Computed values

At the PBEsol level, FeCuSbAsO6 (#146) shows a calculated density of 5.854 g cm⁻³, a mean nearest-neighbour distance of 1.896 Å, a length of lattice vector a of 5.385 Å, a cell length c of 13.96 Å, a mean interatomic distance between arsenic and its 3 nearest neighbouring atoms of 1.878 Å and a mean interatomic distance between antimony and its 3 nearest neighbouring atoms of 2.130 Å. At the HSE06 level, Sr3Lu4O9 (#146) shows a calculated density of 7.399 g cm⁻³, a mean nearest-neighbour distance of 2.241 Å, a length of lattice vector a of 5.882 Å, a cell length c of 24.87 Å and a mean interatomic distance between strontium and its 3 nearest neighbouring atoms of 2.486 Å. According to r2SCAN, Cu4NiAgAl6 (#139) has a calculated density of 6.090 g cm⁻³, a mean nearest-neighbour distance of 2.565 Å, a length of lattice vector a of 4.298 Å, a cell length c of 17.20 Å, a mean interatomic distance between nickel and its 8 nearest neighbouring atoms of 2.614 Å and a mean interatomic distance between silver and its 8 nearest neighbouring atoms of 2.614 Å. At the r2SCAN level, CuIrRu8Ni6 (#12) shows a calculated density of 11.78 g cm⁻³, a mean nearest-neighbour distance of 2.571 Å, a length of lattice vector a of 9.019 Å, a b lattice parameter of 5.225 Å, a cell length c of 9.031 Å and a conventional unit cell angle β of 110.2 °. At the r2SCAN level, Ta4NbMo (#38) shows a calculated density of 14.35 g cm⁻³, a mean nearest-neighbour distance of 2.783 Å, a length of lattice vector a of 4.667 Å, a b lattice parameter of 3.269 Å, a cell length c of 13.84 Å and a mean interatomic distance between niobium and its 8 nearest neighbouring atoms of 2.831 Å. At the r2SCAN level, Mg3Ge2 (P4/mbm) shows a calculated density of 3.667 g cm⁻³, a mean nearest-neighbour distance of 2.675 Å, a length of lattice vector a of 6.951 Å, a cell length c of 4.089 Å and a mean nearest-neighbor distance d_NN(Ge) of 2.485 Å. According to r2SCAN, Sc5GeS5 (#12) has a calculated density of 3.480 g cm⁻³, a mean nearest-neighbour distance of 2.597 Å, a length of lattice vector a of 11.77 Å, a b lattice parameter of 5.259 Å, a cell length c of 7.435 Å and a conventional unit cell angle β of 108.4 °. At the r2SCAN level, Nb2Zr2B3 (#12) shows a calculated density of 6.355 g cm⁻³, a mean nearest-neighbour distance of 2.308 Å, a length of lattice vector a of 11.01 Å, a b lattice parameter of 3.271 Å, a cell length c of 5.879 Å and a conventional unit cell angle β of 98.32 °. At the r2SCAN level, ordered Hf0.25Zr0.75O2 (#121) shows a calculated density of 7.157 g cm⁻³, a mean nearest-neighbour distance of 2.064 Å, a length of lattice vector a of 5.081 Å, a cell length c of 10.43 Å, a mean interatomic distance between hafnium and its 4 nearest neighbouring atoms of 2.048 Å and a mean interatomic distance between zirconium and its 4 nearest neighbouring atoms of 2.078 Å. At the r2SCAN level, Ti3Rh3Pt3Cu2Pd (#2) shows a calculated density of 12.50 g cm⁻³, a mean nearest-neighbour distance of 2.624 Å, a length of lattice vector a of 5.323 Å, a b lattice parameter of 5.417 Å, a cell length c of 6.637 Å and a mean interatomic distance between palladium and its 12 nearest neighbouring atoms of 2.725 Å. According to HSE06, Cs3RbAg2PAs (#6) has a calculated density of 4.669 g cm⁻³, a mean nearest-neighbour distance of 3.076 Å, a length of lattice vector a of 6.732 Å, a b lattice parameter of 6.446 Å, a cell length c of 6.907 Å and a conventional unit cell angle β of 107.0 °. According to r2SCAN, Pb3GeTe12 (I4/mmm) has a calculated density of 7.065 g cm⁻³, a mean nearest-neighbour distance of 3.157 Å, a length of lattice vector a of 9.053 Å, a cell length c of 12.76 Å, a mean interatomic distance between lead and its 6 nearest neighbouring atoms of 3.231 Å and a mean interatomic distance between germanium and its 6 nearest neighbouring atoms of 3.099 Å. At the HSE06 level, RbKIn2Sb2H2 (#6) shows a calculated density of 4.126 g cm⁻³, a mean nearest-neighbour distance of 2.340 Å, a mean interatomic distance between potassium and its 3 nearest neighbouring atoms of 2.839 Å and a mean interatomic distance between rubidium and its 3 nearest neighbouring atoms of 2.925 Å. According to r2SCAN, Sc5SiSe2S2 (#12) has a calculated density of 4.068 g cm⁻³, a mean nearest-neighbour distance of 2.625 Å, a length of lattice vector a of 12.01 Å, a b lattice parameter of 5.365 Å, a cell length c of 8.480 Å and a conventional unit cell angle β of 134.8 °. At the PBEsol level, Ir5RhCo8 (#5) shows a calculated density of 15.12 g cm⁻³, a mean nearest-neighbour distance of 2.480 Å, a length of lattice vector a of 4.441 Å, a b lattice parameter of 17.96 Å, a cell length c of 4.441 Å and a conventional unit cell angle β of 107.9 °. At the r²SCAN+rVV10 level, ordered SnTe0.75S0.25 (#36) shows a calculated density of 6.013 g cm⁻³, a mean nearest-neighbour distance of 2.790 Å, a length of lattice vector a of 8.651 Å, a b lattice parameter of 9.460 Å, a cell length c of 12.01 Å and a mean interatomic distance between sulfur and its 3 nearest neighbouring atoms of 2.640 Å. According to HSE06, Cs2MgFeH6 (#164) has a calculated density of 3.543 g cm⁻³, a mean nearest-neighbour distance of 1.970 Å, a length of lattice vector a of 6.305 Å, a cell length c of 4.791 Å and a mean interatomic distance between cesium and its 9 nearest neighbouring atoms of 3.149 Å. According to r2SCAN, ordered SrAs1.5P1.5 (#8) has a calculated density of 4.274 g cm⁻³, a mean nearest-neighbour distance of 2.516 Å, a length of lattice vector a of 9.436 Å, a b lattice parameter of 7.546 Å, a cell length c of 5.843 Å and a conventional unit cell angle β of 113.0 °. According to r2SCAN, InRhCu10 (#8) has a calculated density of 9.418 g cm⁻³, a mean nearest-neighbour distance of 2.525 Å, a length of lattice vector a of 5.248 Å, a b lattice parameter of 8.522 Å, a cell length c of 6.846 Å and a conventional unit cell angle β of 100.7 °. At the PBEsol level, Mn3FeSn2F12 (#5) shows a calculated density of 4.294 g cm⁻³, a mean nearest-neighbour distance of 2.110 Å, a length of lattice vector a of 11.55 Å, a b lattice parameter of 9.492 Å, a cell length c of 5.499 Å and a conventional unit cell angle β of 118.4 °. At the r2SCAN level, SrYAu2Al2 (#31) shows a calculated density of 7.816 g cm⁻³, a mean nearest-neighbour distance of 2.801 Å, a length of lattice vector a of 4.548 Å, a b lattice parameter of 7.491 Å, a cell length c of 7.788 Å and a mean interatomic distance between strontium and its 16 nearest neighbouring atoms of 3.423 Å. At the r2SCAN level, Zr4VMo5Ir2 (Amm2) shows a calculated density of 10.09 g cm⁻³, a mean nearest-neighbour distance of 2.712 Å, a length of lattice vector a of 8.987 Å, a b lattice parameter of 5.217 Å, a cell length c of 8.987 Å and a mean interatomic distance between vanadium and its 6 nearest neighbouring atoms of 2.618 Å. At the r2SCAN level, Hf5ZrCO2 (#8) shows a calculated density of 12.10 g cm⁻³, a mean nearest-neighbour distance of 2.251 Å, a length of lattice vector a of 5.605 Å, a b lattice parameter of 9.753 Å, a cell length c of 5.160 Å and a conventional unit cell angle β of 90.22 °. At the r²SCAN+D3(BJ) level, TiSn2S2Te2Se2 (#12) shows a calculated density of 5.296 g cm⁻³, a mean nearest-neighbour distance of 2.619 Å, a length of lattice vector a of 14.24 Å, a b lattice parameter of 3.701 Å, a cell length c of 9.486 Å and a conventional unit cell angle β of 107.0 °.